Calculated properties

When Ca6Sn2NH (Fm-3m) (temperature: 600, carriers: holes, doping: 19) is calculated with r²SCAN, the thermoelectric power factor (PF) anisotropy ratio, best/worst axis, with hole doping optimized for the best axis (AMSET, T = 600 K) is 1.0, the figure of merit zT at 600 K and optimal hole doping, using an assumed value of κ_l is 0.78, the DP constant for holes is 4.4 eV, the high-frequency dielectric constant used as input to AMSET is 12.8, the static relative permittivity supplied to AMSET is 24.0 and the effective polar optical phonon energy is 28 meV.